zinc-blende InAs (F-43m), Ta on In's site | r2SCAN+rVV10 | Q_Bader(Ta), q = +2 1.58 e | Q_Bader(Ta), q = +1 1.46 e
anti-aligned PtSe₂ bilayer in the AbC AcB registry, under a vertical pressure of 4 GPa, sites lettered from the bottom, anions in capitals | DFT-LDA (remark: not checked against measurements) | valence band edge referenced to the upper vacuum level -4.938 eV | E_CBM − E_vac (top side) -4.672 eV